DFT results

With r²SCAN, we obtain for a sheet of SiP (space group R3m) (2 layers) an electron effective mass of 0.25 m0.